Within r²SCAN0, HBO$_2$ [No. 9] is found to have an enthalpy of formation of -2.0 eV per atom. When HBO2 (phase not stated) is measured, the formation enthalpy is -2.058 eV/atom (298.15 K).
Within r²SCAN, LiIn$_2$SbO$_6$ [No. 31] is found to have an enthalpy of formation of -1.9 eV per atom.
Within r²SCAN, MgPtO3 [R-3] is found to have an enthalpy of formation of -1.6 eV per atom.
Within GGA-PBE, rock salt ScC [No. 225] is found to have an enthalpy of formation of -0.1 eV per atom.
Ba2Bi3 [Fmmm] was studied in GGA-PBE, where its enthalpy of formation equals -0.8 eV per atom.
LaPaS$_4$ [No. 166] was studied in r²SCAN, where its enthalpy of formation equals -2.1 eV per atom.
S2Br2 [Aea2] was studied in r²SCAN+rVV10, where its enthalpy of formation equals 0.0 eV per atom.
LiVRe$_2$O$_6$ [No. 146] was studied in r²SCAN+U, where its enthalpy of formation equals -1.9 eV per atom.
La$_2$SnCl$_2$ [No. 166] was studied in r²SCAN+rVV10, where its enthalpy of formation equals -1.9 eV per atom.
K$_2$CuMnCl$_6$ [No. 36] was studied in r²SCAN+U+rVV10, where its enthalpy of formation equals -1.6 eV per atom.
LiNi$_2$P$_2$ [No. 139] was studied in r²SCAN, where its enthalpy of formation equals -0.6 eV per atom.
Li$_2$VO$_3$ [No. 2] was studied in r²SCAN+U, where its enthalpy of formation equals -2.5 eV per atom.
Ba$_2$As [No. 62] was studied in r²SCAN+rVV10, where its enthalpy of formation equals -1.1 eV per atom.
NiTiF$_6$ [No. 148] was studied in r²SCAN, where its enthalpy of formation equals -3.2 eV per atom.
Within r²SCAN, Ra2MnCl6 [R-3] is found to have an enthalpy of formation of -2.4 eV per atom.
Within r²SCAN+rVV10, CoCrO$_4$ [No. 63] is found to have an enthalpy of formation of -1.7 eV per atom.
NiV$_3$S$_6$ [No. 12] was studied in r²SCAN, where its enthalpy of formation equals -1.0 eV per atom.
ThOs$_2$B$_2$ [No. 70] was studied in r²SCAN, where its enthalpy of formation equals -0.6 eV per atom.
ZnBeVN3 [Cc] was studied in r²SCAN+rVV10, where its enthalpy of formation equals -0.9 eV per atom.
TlMoF$_4$ [No. 123] was studied in r²SCAN+U, where its enthalpy of formation equals -2.5 eV per atom.
CoPd$_2$S$_4$ [No. 227] was studied in r²SCAN, where its enthalpy of formation equals -0.4 eV per atom.
B4P2O11 [C2] was studied in r²SCAN, where its enthalpy of formation equals -2.5 eV per atom.
Within r²SCAN+D4, LuMoO4(IO3) [P-1] is found to have an enthalpy of formation of -2.0 eV per atom.
Within r²SCAN, NbCrB4 [Cmmm] is found to have an enthalpy of formation of -0.5 eV per atom.